Task: estimate the HSE06+D3 result for Ba3CaAs2F2 in P21.
Answer: E_form -2.37 eV/atom

Q: What does r2SCAN+rVV10 give for CuGaTeSe in I212121?
A: The E_form is -0.42 eV/atom.

Task: estimate the r2SCAN+rVV10 result for LiBa2Sr2BiTe3 in P63/mmc.
Answer: E_form -1.72 eV/atom

Task: estimate the r2SCAN result for GeSi7 in P-43m.
Answer: E_form 0.00 eV/atom

Task: estimate the r2SCAN+rVV10 result for SnGeSe2 in R3m.
Answer: E_form -0.30 eV/atom

Task: estimate the r2SCAN result for Ag2ZnGeSe2S2 in C2.
Answer: E_form -0.44 eV/atom

Measurements on KF·4H2O (P21/c) find a formation enthalpy of -418 kcal/mol for KF(H2O)4 (298 K).
Task: estimate the r2SCAN+rVV10 result for KF·4H2O in P21/c.
Answer: E_form -1.34 eV/atom

Task: estimate the r2SCAN+rVV10 result for FeZr3Ru2Te3 (iron zirconium ruthenium telluride) in Imm2.
Answer: E_form -0.70 eV/atom